DFT results

Calculations on a (0001)-oriented surface of hexagonal Mg<sub>2</sub>PdAl in P6<sub>3</sub>/mmc, No. 194 (8.6 Å thick) with r²SCAN yield a vacuum work function of 2.98 eV.

Calculations on monoclinic Mg<sub>8</sub>Si<sub>3</sub>GeO<sub>16</sub> in Pm, No. 6 with SevenNet-0 (machine-learned potential) yield an enthalpy of formation of -2.73 eV per atom.

With PBEsol, we obtain for a (001)-oriented surface of monoclinic Pd<sub>2</sub>Au<sub>2</sub>AgCu<sub>2</sub> in C2/m, No. 12 (11.8 Å thick) a surface energy per unit area of 1.59 J/m^2.

With LDA, we obtain for tetragonal Ba<sub>2</sub>InO<sub>4</sub> in I4/mmm, No. 139 (remark: without LO-TO splitting) a maximum zone-center phonon frequency (no LO-TO splitting) of 640 1/cm.

With PBEsol, we obtain for orthorhombic ZrTi<sub>3</sub>N<sub>2</sub> in Amm2, No. 38 a D(E) averaged from about 0.2 eV below to about 0.2 eV above E<sub>F</sub> of 0.496 states/eV per atom, an isotropic shear modulus μ (Hill approximation) of 118.5 GPa, a Hill Young's modulus E<sub>H</sub> of 298.8 GPa, a Poisson's ratio ν<sub>H</sub> in the Hill approximation of 0.261, a longitudinal wave speed c<sub>L</sub> in a polycrystal of 8.074 km s⁻¹ and a polycrystalline transverse sound velocity of 4.593 km s⁻¹.

With SevenNet-0+D3(BJ) (machine-learned potential), we obtain for monoclinic Cs<sub>2</sub>Cd<sub>2</sub>OSe<sub>2</sub> in C2/m, No. 12 an atomic volume of 29.6 Å^3/atom.

Calculations on HfTi2CrC4 in P-1 with PBEsol yield a unit cell dimension a of 3.068 Å, a b-axis length of 5.266 Å and a lattice constant c of 5.285 Å.

Calculations on Ge substituting for C (3-fold site) in CsC2N5 in C2/c (6.25% Ge) with HSE06 (remark: doubtful: the cell isn't fully relaxed) yield a computed widest gap in the density of states around E<sub>F</sub> of 3.689 eV and a computed energy gap between occupied and unoccupied states of 3.689 eV.

Calculations on the point defect Ba<sub>Cs</sub> in monoclinic CsAgAu<sub>2</sub>Se<sub>2</sub> in C2/m, No. 12 (on 1 of 6 sublattice sites) with r²SCAN yield a unit cell dimension a of 10.03 Å, a b-axis length of 6.287 Å, a lattice constant c of 5.949 Å, an average of the 18 shortest interatomic distances from the doping site of 3.927 Å and a relative variation of the volume per atom of -3.413 %.

With HSE06, we obtain for a neutral Y vacancy (next to 1 Au and 1 O) in Y4AuGaO in P21/m (28-atom cell, from the pure elements) (remark: doubtful: it includes the strain energy of another functional's geometry) a defect formation enthalpy ΔH<sub>f</sub> of 3.15 eV.

Calculations on the point defect F<sub>O</sub> (site 4 of 12) in triclinic BaPdI<sub>4</sub>O<sub>12</sub> in P1, No. 1 (4.17% F-doped) with HSE06 yield a unit cell dimension a of 5.972 Å, a b-axis length of 7.423 Å, a lattice constant c of 8.190 Å, an average distance from the dopant atom to the nearest neighboring atom of 2.424 Å and a relative variation of the volume per atom of 1.004 %.

With SevenNet-l3i5 (machine-learned potential), we obtain for InGa2As2Sb in I-4m2 a C<sub>44</sub> of 26.26 GPa, a Poisson's ratio ν<sub>H</sub> in the Hill approximation of 0.295, an empirical-model Hv of 3.329 GPa, a longitudinal wave speed c<sub>L</sub> in a polycrystal of 3.789 km s⁻¹, a polycrystalline transverse sound velocity of 2.044 km s⁻¹ and a θ<sub>D</sub> from elastic constants of 224.8 K.

Calculations on tetragonal Nb<sub>6</sub>ON<sub>5</sub> in I4/mmm, No. 139 with SOGGA (remark: doubtful: the cell and its end members may not have kept one structure) yield a mixing enthalpy with respect to Pm-3m NbO and Pm-3m NbN of -58.16 meV per atom.

Calculations on the point defect Al<sub>Fe</sub> (next to 3 Co, 10 Fe and 1 Ge) in rhombohedral Fe<sub>6</sub>CoGe in R-3m, No. 166 (on 1 of 24 sublattice sites) with PBEsol+DMFT yield a highest long-lived on-site d-electron moment in the paramagnetic (PM) phase of 2.249 Bohr magnetons and a maximum short-time (τ = 0) d-shell moment of 2.567 Bohr magnetons.

Calculations on a film, in (100) orientation, of Mg<sub>2</sub>ScSn<sub>3</sub> (~9 Å thick ({110} of the parent tetragonal lattice), outermost Mg replaced by Zn) with HISS yield a D(E) averaged from about 0.2 eV below to about 0.2 eV above E<sub>F</sub> of 0.455 states/eV per atom.

With r²SCAN, we obtain for Al substituting for Zn in Rb2ZnGeSe4 in I-42m (1 in 4) a substitution energy of 0.25 eV.

Calculations on Pd3S in Cmcm with HISS yield a D(E) averaged from about 0.4 eV below to about 0.4 eV above E<sub>F</sub> of 0.256 states/eV per atom.

With DD-RSH-CAM, we obtain for RbAu3Se2 in P-3m1 a computed E<sub>g</sub> of 3.37 eV.

With PBEsol, we obtain for a (100)-oriented surface of tetragonal VMn<sub>2</sub>Al<sub>5</sub> in I4/mmm, No. 139 (5.7 Å thick) a ⟨d<sub>NN</sub>⟩ of 2.568 Å, a film thickness (nucleus to nucleus) of 4.064 Å and a shortest interatomic distance of 2.500 Å.

Calculations on the (110) surface of Ru4FeGa5 in P4/mmm (6.3 Å film) with r²SCAN (remark: doubtful) yield a surface energy per unit area of 1.62 J/m^2.

With r²SCAN, we obtain for Sc8FeCu2 in C2/m a shortest interatomic distance of 2.561 Å.

With PBEsol+DMFT, we obtain for trigonal SrFeRuO<sub>6</sub> in P312, No. 149 a highest long-lived on-site d-electron moment in the paramagnetic (PM) phase of 2.909 Bohr magnetons and a maximum short-time (τ = 0) d-shell moment of 3.152 Bohr magnetons.

Calculations on a film, in (100) orientation, of Na<sub>4</sub>InBr<sub>5</sub> (approx. thickness: 14 Å, orientation: {310} (parent cubic basis)) with r²SCAN yield a CBM depth below vacuum of 1.65 eV.

Calculations on a (100)-oriented surface of orthorhombic SrAuIn in Pnma, No. 62 (3.8 Å thick) with HSE12s yield a D(E) averaged from about 0.2 eV below to about 0.2 eV above E<sub>F</sub> of 0.754 states/eV per atom.